DFT results

When the initial uptake of tricarbonyl(trimethylenemethane)ruthenium after the inhibitor acetylacetone (enol) (100 Pa; a full layer wherever it stays) on pair of bare Pt(111) and, as its reference, amorphous SiO2 with 4.1 OH/nm² (at 10 Pa precursor) is calculated with transition-state theory on r²SCAN+rVV10 (no better than guessing on published processes) (remark: this method missed its lab check on sticking probabilities; first steps on ideal surfaces, not a film's selectivity; one patch of a glass that a learned potential made; the limits are for a further step that takes 1 s or no time; the reference surface relaxed to a lower form; the slab has a lower form; this approach missed its lab check on selectivity; uptake on Pt(111) may be too high), the log10 uptake-rate ratio, Pt(111) over SiO2, at 250 °C (lower bound) is -10.2, the log10 uptake-rate ratio, Pt(111) over SiO2, at 350 °C (lower bound) is -8.6, the upper limit of the log10 uptake-rate ratio Pt(111)/SiO2 at 250 °C is -8.7 and the upper limit of the log10 uptake-rate ratio Pt(111)/SiO2 at 350 °C is -5.3.